[RPBE ΔSCF on r2SCAN+rVV10 geometries] bare Mo(110), surface Mo atom (bonded to 10 Mo, and to C and Al of the adsorbate; 0.1 Å above the adsorbate-free surface's top heavy atom) beside reacted AlMe2Cl (split into C2H6Al (on Mo) and Cl (on Mo)), coverage 0.89 per nm² (remark: its lab check passed, but had no case like this; other products may be lower): Mo 3d5/2 core-level binding energy relative to E_F (calibrated against one experimental peak) = 227.76 eV, Mo 3d5/2 binding energy shift relative to the substrate peak = -0.13 eV